α-GeTe [R3m], interstitial silicon by DD-RSH-CAM (remark: the guest may have taken a host atom's site; this charge state isn't settled) => shortest Si–Ge separation, defect charge +2 2.49 Å